First-principles data

When an O atom (bonded to 2 In and 1 Ga at 1.92 to 2.13 Å) in a-InGaZnO4 (cooling rate 270 K/ps) (defect-free, quenched sample 7) is calculated with r2SCAN with semicore states (remark: such values missed their lab check; a learned potential made the glass), the quadrupole coupling C_Q of ¹⁷O is 5.67 MHz.

We ran HSE06 hybrid DFT on interstitial F next to interstitial H in monoclinic ZrO2 in P21/c (charge -1, spin 1/2, about C1 symmetry, nucleus: Zr with 7 O at 2.06 to 2.23 Å, 3.42 Å from the atom with the most spin) (remark: hardly checked against measurements for such a metal; this charge is never the stable one; much of the isotropic part may be the PAW potential's error; the isotropic part is numerically unsure by about 3 MHz; the orbital term is left out, and may be large; the isotropic part lacks core polarization) and found that its isotropic ⁹¹Zr hyperfine coupling a is -5.53 MHz.

When the gas-phase reaction RuI3 → RuI2 + I is calculated with a collision-limit estimate on ωB97M-V//PBE0-D3(BJ) with Lindemann falloff (remark: not checked against measurements; spin-orbit coupling is treated only roughly), the log10 of an upper bound on the rate constant in s⁻¹ (300 °C, in 100 Pa of N2) is -0.2.

We ran DFT-LDA on O-deficient, La-doped monoclinic Hf0.5Zr0.5O2 (P21/c), 12.5% of cation sites holding La and 3.12% of O sites empty for charge neutrality (clamped to the polar phase's (001) plane at -2% biaxial strain, in its own lowest orientation, one quasi-random Hf14Zr14La4O62 cell) (remark: not checked against measurements) and found that its shortest edge of the pseudocubic cell is 4.966 Å, its middle edge of the pseudocubic cell is 5.123 Å and its longest edge of the pseudocubic cell is 5.384 Å.

When an O atom (bonded to 1 In, 1 Ga and 1 Zn; 3.02 Å from the defect) at interstitial H (charge -1; as H on metal; nearest metals In at 1.8 Å, Zn at 2.0 Å, In at 2.8 Å, Ga at 2.9 Å and Zn at 3.2 Å) in amorphous In-Ga-Zn-O (In:Ga:Zn = 1:3:2) is calculated with LAK on r2SCAN geometries (remark: such values missed their lab check; a learned potential made the glass; usually not the lowest form at this charge), the quadrupole coupling C_Q of ¹⁷O is 4.93 MHz.

We ran LAK on r2SCAN geometries on Sb-doped Si3Ge (P-4m2, 3.12% of Ge sites substituted, 3.8×10²⁰ cm⁻³) (ordered alloy, periodic array of neutral dopants, at the undoped r2SCAN lattice, no spin-orbit coupling) (remark: the same calculation in HSE06 missed its lab check) and found that its optical effective mass along c (undoped host with as many electrons in rigid bands) is 0.368 m_e and its optical effective mass perpendicular to c (undoped host with as many electrons in rigid bands) is 0.487 m_e.

We ran transition-state theory on optB88-vdW//r2SCAN+rVV10 on the reaction O-H* + Ru(EtCp)2 → O-Ru(EtCp)* + EtCpH (Ru(EtCp)2 = bis(ethylcyclopentadienyl)ruthenium) on amorphous TiO2 surface with an OH density of 4.1 nm⁻² (1.46 nm² cell, gas at 10 Pa) (remark: not checked against measurements; one patch of a glass that a learned potential made) and found that its Arrhenius activation energy of desorption of the gaseous product (250 °C) is 1.43 eV and its log10 of the rate constant of desorption of the gaseous product in s⁻¹ (250 °C) is 4.4.

When a t-HfO2 (101) slab in vacuum (P42/nmc, 6 cation layers) (indexed on a 3.6 × 3.6 × 5.2 Å cell, 1×2 cell, bare, doped with 2 Al for Hf and 1 O vacancy per 89 Å² cell, dopants in the second cation layer) is calculated with r2SCAN+rVV10 (remark: this method missed its lab check; the doped film is only metastable; the doped film is only metastable with the dopants in the middle), the segregation energy from the film's middle (negative if favorable) is -0.567 eV per Al.

When the point defect Cl(Mo) in Mo (molybdenum) in Im-3m, #229 is calculated with LAK + defect scattering theory, the residual resistivity in the dilute limit is 10.2 μΩ cm per at.%.

We ran ωB97X-D3(BJ) on gaseous GeF2Cl⁻ (singlet, anion of: chlorodifluorogermyl radical) and found that its Ge-F distance (center to ligand) is 1.810 Å, its Ge-Cl distance is 2.332 Å, its Cl-Ge-F angle is 96 degrees and its F-Ge-F angle is 95 degrees.

We ran ωB97X-D3(BJ) on gaseous AlCl2(NSi2H6)⁻ (doublet, anion of: dichloro(disilylamido)aluminium) and found that its highest Hirshfeld spin population on one Cl atom is 0.08 and its Hirshfeld spin population on the disilylamido ligand is 0.11.

When an N atom (bonded to 2 C and Ta, and to Ru of the surface; one of 3 alike) of intact adsorbed Ta(NMe2)5 on bare Ru(0001) (coverage 0.99 per nm²) is calculated with r2SCAN ΔSCF on r2SCAN+rVV10 geometries (remark: not checked against measurements; at best metastable, as a reacted form is lower), the core-level N 1s binding-energy shift (relative to N bonded to 2 C and Ta in gaseous Ta(NMe2)5, 1.45, 1.45 and 2.04 Å from its heavy neighbours, after adding the adsorbate-free surface's work function) is 0.59 eV, the initial-state part of the N 1s shift (relative to N bonded to 2 C and Ta in gaseous Ta(NMe2)5, 1.45, 1.45 and 2.04 Å from its heavy neighbours, after adding the adsorbate-free surface's work function) is 2.80 eV and the final-state (screening) part of the N 1s shift (relative to N bonded to 2 C and Ta in gaseous Ta(NMe2)5, 1.45, 1.45 and 2.04 Å from its heavy neighbours, after adding the adsorbate-free surface's work function) is -2.21 eV.